DFT results

crystal; case; theory; remark; quadrupole coupling C_Q of ⁷¹Ga [MHz]
amorphous InGaZnO4 of low density (5.53 g/cm³); Ga atom (bonded to 4 O at 1.84 to 1.86 Å), defect-free, quenched sample 4; HSE06 on r2SCAN geometries; "such values missed their lab check; a learned potential made the glass"; 8.0
a-Ga2O3; "Ga atom (bonded to 4 O; 3.89 Å from the defect) at an O vacancy (charge +2; the missing O was bonded to 3 Ga; nearest metals Ga at 2.3 Å, Ga at 2.4 Å, Ga at 2.7 Å, Ga at 3.0 Å and Ga at 3.3 Å)"; HSE06 on r2SCAN geometries; "such values missed their lab check; a learned potential made the glass"; 11.2